NiIrIn2 (space group P4/mmm) by r²SCAN -> mean Bader basin volume (Ni) 13.8 Å³, mean Bader basin volume (Ir) 19.9 Å³, mean Bader basin volume (In) 15.1 Å³
Ge2HgNa2S6 (space group Cc) by r²SCAN -> mean Bader basin volume (Na) 10.7 Å³, mean Bader basin volume (Hg) 24.1 Å³, mean Bader basin volume (Ge) 12.6 Å³, mean Bader basin volume (S) 33.0 Å³
AlLiNiTi (space group F-43m) by r²SCAN -> mean Bader basin volume (Li) 2.9 Å³, mean Bader basin volume (Ti) 11.5 Å³, mean Bader basin volume (Ni) 25.0 Å³, mean Bader basin volume (Al) 11.9 Å³
GaS (space group Pnnm) by r²SCAN -> mean Bader basin volume (Ga) 16.6 Å³, mean Bader basin volume (S) 29.1 Å³
ISV (space group P21/m) by r2SCAN+rVV10 -> mean Bader basin volume (V) 10.3 Å³, mean Bader basin volume (S) 23.4 Å³, mean Bader basin volume (I) 42.8 Å³
In2S3 (space group I41md) by r2SCAN+rVV10 -> mean Bader basin volume (In) 19.0 Å³, mean Bader basin volume (S) 35.0 Å³
Cr2Te4Zr (space group C2/m) by r2SCAN+rVV10 -> mean Bader basin volume (Cr) 12.9 Å³, mean Bader basin volume (Zr) 15.8 Å³, mean Bader basin volume (Te) 35.6 Å³
GeNb2Zr (space group Cmcm) by r²SCAN -> mean Bader basin volume (Zr) 16.0 Å³, mean Bader basin volume (Nb) 17.5 Å³, mean Bader basin volume (Ge) 23.1 Å³
CrRh4 (space group I4/mmm) by r²SCAN -> mean Bader basin volume (Cr) 10.1 Å³, mean Bader basin volume (Rh) 14.5 Å³
Ca12Cu5In (space group Immm) by r²SCAN -> mean Bader basin volume (Ca) 19.1 Å³, mean Bader basin volume (Cu) 40.2 Å³, mean Bader basin volume (In) 67.9 Å³
AlRu5Si2Y2 (space group P4/mbm) by r²SCAN -> mean Bader basin volume (Y) 13.5 Å³, mean Bader basin volume (Ru) 20.2 Å³, mean Bader basin volume (Al) 8.4 Å³, mean Bader basin volume (Si) 10.5 Å³
CsAgNpCl6 (space group Imma) by r2SCAN+U -> mean Bader basin volume (Cs) 41.1 Å³, mean Bader basin volume (Ag) 24.9 Å³, mean Bader basin volume (Np) 18.5 Å³, mean Bader basin volume (Cl) 34.6 Å³
YCoIn4 (space group Pmma) by r²SCAN -> mean Bader basin volume (Y) 18.1 Å³, mean Bader basin volume (Co) 16.1 Å³, mean Bader basin volume (In) 23.9 Å³
C14H10CdN2O5 (space group P2/c) by r2SCAN+rVV10 -> mean Bader basin volume (N) 14.0 Å³, mean Bader basin volume (H) 5.2 Å³, mean Bader basin volume (Cd) 14.9 Å³, mean Bader basin volume (C) 9.7 Å³, mean Bader basin volume (O) 16.5 Å³
Co4MnSn6 (space group Cm) by r²SCAN -> mean Bader basin volume (Mn) 15.7 Å³, mean Bader basin volume (Co) 14.0 Å³, mean Bader basin volume (Sn) 21.5 Å³
As2HfTi (space group P-3m1) by r²SCAN -> mean Bader basin volume (Hf) 14.0 Å³, mean Bader basin volume (Ti) 10.6 Å³, mean Bader basin volume (As) 24.8 Å³
Zr2RhIrBi2 (space group Pm) by r²SCAN -> mean Bader basin volume (Zr) 15.3 Å³, mean Bader basin volume (Rh) 22.7 Å³, mean Bader basin volume (Ir) 25.8 Å³, mean Bader basin volume (Bi) 26.8 Å³
Ca5InAl5 (space group P-6m2) by r²SCAN -> mean Bader basin volume (Ca) 16.4 Å³, mean Bader basin volume (In) 57.4 Å³, mean Bader basin volume (Al) 28.2 Å³
NiV3 (space group Pm-3n) by r²SCAN -> mean Bader basin volume (V) 11.4 Å³, mean Bader basin volume (Ni) 15.8 Å³
LiO3Ta (space group P4/mbm) by r²SCAN -> mean Bader basin volume (Li) 4.0 Å³, mean Bader basin volume (Ta) 8.8 Å³, mean Bader basin volume (O) 14.6 Å³
Se19Ti20 (space group P1) by r²SCAN -> mean Bader basin volume (Ti) 11.9 Å³, mean Bader basin volume (Se) 24.2 Å³
C3Ca3S (space group P1) by r²SCAN -> mean Bader basin volume (Ca) 13.6 Å³, mean Bader basin volume (C) 16.9 Å³, mean Bader basin volume (S) 31.3 Å³
B2Ru5VZr2 (space group P4/mbm) by r²SCAN -> mean Bader basin volume (Zr) 12.1 Å³, mean Bader basin volume (V) 9.7 Å³, mean Bader basin volume (Ru) 16.6 Å³, mean Bader basin volume (B) 7.8 Å³
Ba2NiZn2 (space group R-3m) by r²SCAN -> mean Bader basin volume (Ba) 41.8 Å³, mean Bader basin volume (Ni) 20.7 Å³, mean Bader basin volume (Zn) 19.2 Å³
CrFe2Ir (space group I-4m2) by r²SCAN -> mean Bader basin volume (Cr) 10.2 Å³, mean Bader basin volume (Fe) 11.2 Å³, mean Bader basin volume (Ir) 19.3 Å³
Y2Ni3Al9 (space group Cmcm) by r²SCAN -> mean Bader basin volume (Y) 15.5 Å³, mean Bader basin volume (Ni) 25.2 Å³, mean Bader basin volume (Al) 12.6 Å³
CaGeZn (space group P-6m2) by r²SCAN -> mean Bader basin volume (Ca) 14.6 Å³, mean Bader basin volume (Zn) 20.3 Å³, mean Bader basin volume (Ge) 30.6 Å³
La6Mg3N (space group R-3m) by r²SCAN -> mean Bader basin volume (La) 32.8 Å³, mean Bader basin volume (Mg) 30.7 Å³, mean Bader basin volume (N) 14.1 Å³
Ag3Ge5Sr6 (space group Cm) by r²SCAN -> mean Bader basin volume (Sr) 21.0 Å³, mean Bader basin volume (Ag) 27.0 Å³, mean Bader basin volume (Ge) 34.6 Å³
CrB-type SiZr by r²SCAN -> mean Bader basin volume (Zr) 15.1 Å³, mean Bader basin volume (Si) 20.1 Å³
CsYTe4 (space group P4/nbm) by r2SCAN+rVV10 -> mean Bader basin volume (Cs) 40.7 Å³, mean Bader basin volume (Y) 16.4 Å³, mean Bader basin volume (Te) 40.2 Å³
BaCaMo2O8 (space group I-4m2) by r²SCAN -> mean Bader basin volume (Ba) 22.5 Å³, mean Bader basin volume (Ca) 13.2 Å³, mean Bader basin volume (Mo) 11.2 Å³, mean Bader basin volume (O) 18.4 Å³